First-principles data

orthorhombic iodotrifluoromethane (CIF3) (space group #36), (010) in-plane biaxial strain of -1.5% by SevenNet-0+D3(BJ) (machine-learned potential) → energy relative to the unstrained cell 0.409 meV/atom, mean in-plane stress, positive in tension -0.229 GPa
orthorhombic WV2CrN4 (space group #65) by MACE-MPA-0 (machine-learned potential) → volume 8.9 Å³/atom